When the reaction O-H* + MoCl5 → O-MoCl4* + HCl at a full inhibitor layer of (3-aminopropyl)triethoxysilane (bound by APTES + H* → SiC7H18NO2* + C2H6O; 1.4 per nm²) on amorphous SiO2 with 4.1 OH/nm² (1.45 nm² cell, gas at 10 Pa) is calculated with transition-state theory on rev-vdW-DF2//r²SCAN+rVV10 (remark: not checked against measurements; an unconfirmed saddle; one patch of a glass that a learned potential made; the separated products may be too high; the slab has a lower form; with estimated vibrations), the log10 of the net rate per site in s⁻¹, ignoring competing reactions (250 °C) is -4.6, the log10 of the net rate per site in s⁻¹, ignoring competing reactions (400 °C) is -3.9 and the log10 of the net rate per site in s⁻¹, ignoring competing reactions (550 °C) is -3.4.